Within DFT (r2SCAN), Li4GeO4 (lithium orthogermanate) [P-42_1c] is found to have a density of 3.30 g/cm³, an energy above competing phases of 80 meV/atom and a cohesive energy of 4.46 eV/atom.
UBN [Cmcm] (no spin) was studied in DFT (r2SCAN), where its density equals 12.78 g/cm³, its cohesive energy equals 6.61 eV/atom and its states at Fermi level equals 0.963 per eV per atom. Experiment gives UBN (orthorhombic, Cmcm) a density of 12.39 g/cm³ (X-ray density from lattice parameters, X-ray diffraction).
Within r²SCAN+rVV10, Cs2PdI4 [P4/mmm] is found to have a density of 4.26 g/cm³, an energy above competing phases of 33 meV/atom and a cohesive energy of 2.80 eV/atom.
Within r²SCAN+rVV10, Na3LaI3Br3 [R3] is found to have a density of 3.92 g/cm³ and a cohesive energy of 3.39 eV/atom.